{"compound": "(100) face of silicon in the 2×1 reconstruction, with each dimer passivated by one NH₂ and one H and NH₂ confined to one side of the row", "system": "etch step (*Si)2(*SiH)Si(NH2) + HF(g) + HF(g) → (*Si)(*SiH)SiF(NH2) + *SiH + HF(g) (HF breaking the Si-Si back bond, with a second HF as the proton's relay), 1.18 nm² cell", "method": "r²SCAN+rVV10", "ZPE correction to the coadsorption energy of both molecules before reaction [eV]": 0.16, "ΔZPE of reaction (isolated reactants to isolated products) [eV]": 0.03}
{"compound": "Mo", "space_group": "Im-3m", "system": "ordered alloy with Re on 1 of 16 Mo sites, neutral Mo15Re cell of symmetry Pm-3m, in tension along [100], other stresses relaxed", "method": "r²SCAN", "true stress at 1% elongation [GPa]": 4.11, "true stress at 2.5% elongation [GPa]": 9.89, "true stress at 5% elongation [GPa]": 18.1, "true stress at 7.5% elongation [GPa]": 24.2, "true stress at 10% elongation [GPa]": 28.6, "true stress at 12.5% elongation [GPa]": 30.6}
{"compound": "amorphous Ga2O3", "system": "Ga atom (bonded to 5 O; 3.83 Å from the defect) at interstitial H (charge -1; as H on metal; nearest metals Ga at 1.6 Å, Ga at 2.8 Å, Ga at 2.9 Å, Ga at 3.0 Å and Ga at 3.2 Å)", "method": "r²SCAN", "remark": "such values missed their lab check; a learned potential made the glass; usually not the lowest form at this charge", "⁷¹Ga quadrupolar coupling constant C_Q [MHz]": 21.3, "quadrupolar asymmetry parameter ηQ": 0.56}
{"compound": "N on O's site near the interface of amorphous SiO2 on amorphous InGaZnO4", "system": "0.3 Å into the amorphous SiO2 from interface 1, at a site bonded to 1 In + 1 Si + 1 Zn", "method": "HSE06", "remark": "one site in one model; its depth differs with its charge; this method missed its lab check", "Fermi-contact term A_iso for N-14, atom of highest spin density, q = +4 [MHz]": 46.7}
{"compound": "gallium nitride (GaN)", "system": "substitutional Ir impurity at the Ga site, charge +1, spin 1/2, about Cs symmetry, nucleus: Ga with 4 N at 1.93 to 1.99 Å, 3.13 Å from the atom with the most spin, mean of 2 alike", "method": "HSE06", "nuclear quadrupole coupling constant (NQCC) of gallium-69 [MHz]": 14.7, "electric field gradient asymmetry parameter": 0.65, "net unpaired spin inside the atomic Voronoi polyhedron [electrons]": 0.000, "site-projected net spin of s character (PAW sphere) [electrons]": -0.001, "PAW-sphere p spin population of the atom [electrons]": -0.001, "d-orbital spin population in the atom's PAW sphere [electrons]": 0.001}
{"compound": "an adlayer of atomic C on Al/Cu-terminated θ-CuAl2(101)", "system": "1.41 nm² cell", "method": "optB88-vdW//rev-vdW-DF2", "remark": "not checked against measurements; the surface itself rearranges; may be far too high, as forms that rebuild the surface were set aside", "E_form per adsorbate (mean, 8.5 nm⁻², reference states CH₄(g), H₂(g)) [eV]": 1.89}
{"compound": "HCO adsorbed on Rh(111) precovered with 1.3 acac per nm²", "system": "1.57 nm² cell, acac: acetylacetonate", "method": "rev-vdW-DF2", "Bader charge on the adsorbate (net) [e]": -0.39, "ΔΦ_ads [eV]": 0.00, "highest harmonic vibrational frequency of the adsorbate [cm^-1]": 2863}
{"compound": "otherwise clean AlSb(110) surface", "system": "reaction C2H5* + H* → C2H6(g) (recombinative desorption) at two bonded surface atoms (Al-C2H5 and Sb-H), 1.61 nm² cell", "method": "rev-vdW-DF2//r²SCAN+rVV10", "remark": "r2SCAN+rVV10 missed its lab check on barriers", "activation barrier [eV]": 1.05, "ΔE‡_rev (adsorbed products) [eV]": 1.46}
{"compound": "gaseous RhH(OH)Cl3", "method": "r²SCAN-D4//ωB97X-D3(BJ)", "remark": "a species has a lower, rearranged form", "singlet–triplet gap (ES − ET) [kJ/mol]": 30.5}
{"compound": "monoclinic zirconia", "system": "substitutional Ge impurity at the Zr site next to a substitutional Ti impurity at the Zr site, charge +1, spin 1/2, about C1 symmetry, nucleus: O with 1 Ti at 1.91 Å and 2 Zr at 2.11 to 2.14 Å, 2.57 Å from the atom with the most spin", "method": "HSE06", "remark": "a lower, rearranged state exists", "principal component of A(¹⁷O) with the smallest absolute value [MHz]": -0.94, "intermediate-magnitude principal value of the ¹⁷O hyperfine tensor [MHz]": -1.39, "¹⁷O principal hyperfine coupling constant (largest in magnitude) [MHz]": -11.1, "core-polarization contribution to the ¹⁷O isotropic hyperfine coupling constant [MHz]": 2.50}
{"compound": "amorphous indium zinc oxide with an atomic In:Zn ratio of 1:2", "system": "O atom (bonded to 4 In at 2.15 to 2.30 Å), defect-free, quenched sample 4", "method": "LAK on r²SCAN geometries", "remark": "such values missed their lab check; a learned potential made the glass; the sign means little, as η is near 1", "¹⁷O QCC (C_Q) [MHz]": -1.90}
{"compound": "triclinic ordered GeSe₀.₂₅S₀.₇₅", "space_group": "P1̄, #2", "system": "substitutional B impurity at the Ge site, an ordered alloy, on the 2i site with 2 S + 1 Se neighbours at a mean 2.47 Å", "method": "HSE06", "d_min(B–S), q = +1 [Å]": 1.80, "boron displacement from the lattice site in the +1 charge state [Å]": 1.14, "d_min(B–S), q = -1 [Å]": 1.88, "boron displacement from the lattice site in the -1 charge state [Å]": 1.56}
{"compound": "Ag on the Al site at the Σ3 (111)[11̄0] symmetric tilt grain boundary of CsCl-type RuAl", "system": "1.62 solute atoms per nm²", "method": "LAK + Landauer transport", "remark": "the same calculation in r2SCAN missed its lab check on pure metals' clean boundaries; may not be converged", "change in specific resistance relative to the clean grain boundary [fΩ m²]": -0.25, "area-specific resistance [fΩ m²]": 1.27, "average electron reflection coefficient [%]": 63.8, "area-normalised Landauer conductance, G/A [×10¹⁵ S/m²]": 0.5008}
{"compound": "Si₄O₅N₂ on (001)-oriented Si", "system": "Si dangling bond (backed by three Si, a model of the Pb1 centre) with added CH3 near the interface, 1.1 Å into the Si from interface 2", "method": "HSE06", "remark": "one site in one model; shallow levels aren't counted; a lower structure may be missing; its depth differs with its charge", "charge state stable for all Fermi levels in the Si band gap [e]": 0.00}
{"compound": "cassiterite (tin dioxide)", "system": "substitutional Ag impurity at the Sn site, net spin 1 μB at charge 0 and 2 μB at charge -1", "method": "HSE06", "remark": "from an extrapolated curve; such barriers missed their lab check, and real ones can be far lower", "classical activation energy for hole capture at charge -1, from the CC diagram [eV]": 0.17}
{"compound": "amorphous indium zinc oxide with an atomic In:Zn ratio of 5:1", "system": "O atom (bonded to 4 In at 2.15 to 2.25 Å), defect-free, quenched sample 6", "method": "r²SCAN with semicore states", "remark": "such values missed their lab check; a learned potential made the glass", "¹⁷O QCC (C_Q) [MHz]": -1.66}